Compound, System, Theory, Remark, ZPE correction to the reactant adsorption energy [eV]
"Si0.5Ge0.5(100)-(2×1), with one Cl on each dimer atom", "etch step (*Si)2SiCl2 + HCl(g) → (*Si)SiCl3 + *SiH (HCl breaking the Si-Si back bond; once the site has reacted with 1 HCl), at the Si that starts bonded to Cl at 2.06, Cl at 2.07, Si at 2.36 and Si at 2.38 Å, whose 2.38 Å bond breaks, 1.22 nm² cell", r2SCAN+rVV10, includes the strain of a crowded layer; one random arrangement of the alloy, 0.01